Simulation summary

| Formula | Symmetry | lab value | Method | Remark | Formation energy from the elements [eV per atom] |
|---|---|---|---|---|---|
| Cs2AgF4 | Cmce | - | HSE06 | - | -2.16 |
| SrGeO3 | Pm-3m | - | SCAN | - | -2.43 |
| RuO2 | Pa-3 | RuO2 (P42/mnm): formation enthalpy -72.8 kcal/mol (298 K) | revPBE | - | -0.77 |
| Cs2Cd3Te4 | Ibam | - | r2SCAN-L | - | -0.86 |
| MgCu2-type ZrV2 | - | - | SCAN | - | 0.05 |
| filled skutterudite CeFe4P12 | - | - | revPBE+D3 | - | -0.85 |
| 1T-ZrSe2 | - | - | r2SCAN-L | - | -1.51 |
| AlB2-type HfB2 | P6/mmm | formation enthalpy -336.6 kJ/mol (hexagonal, 298 K) | HSE06 | - | -1.08 |
| Ba2B10O17 | P-1 | - | PBE | it relaxed far from the starting structure | -2.57 |
| α-KYbW2O8 | - | - | r2SCAN+rVV10, corrected for spin-orbit coupling | - | -2.72 |
| BaGa2Si2O8 | C2/c | - | PBE0 | - | -2.69 |
| Pb3O4 | P42/mbc | formation enthalpy -734.7 kJ/mol, or -1.088 eV/atom (tetragonal, 298 K) | r2SCAN+rVV10, corrected for spin-orbit coupling | - | -1.09 |
| Pb3(B3O7)(NO3) | Pnma | - | r2SCAN | - | -1.74 |
| Tl6SI4 | P4/mnc | formation enthalpy -595.1 kJ/mol (298 K, EMF) | LDA | - | -0.49 |
| La3LuSe6 | Pnnm | - | PBEsol | - | -1.99 |
| otavite (CdCO3) | R-3c | formation enthalpy -750.6 kJ/mol | HSE06 | - | -1.42 |